Computed values

boron at the coincidence-lattice interface between Ru(0001) and the N-terminated (0001) face of WC-type TaN (A = 1.01 nm² per solute, coincidence lattice of 16:13 surface meshes, azimuthal rotation 13.9°, TaN strained by 2.2% and 2.2%) was studied in r2SCAN (remark: this method missed its lab check; an idealized interface, with no sites tried inside the TaN; the fracture surfaces are metastable), where its effect of solute on work of separation, per solute atom, Rice-Wang (positive = cohesion-enhancing, negative = embrittling), TaN-side fracture surface carrying the solute equals -1.61 eV and its solute effect on work of separation, ΔW_sep per unit area, solute on the TaN cleavage surface equals -0.25 J/m^2.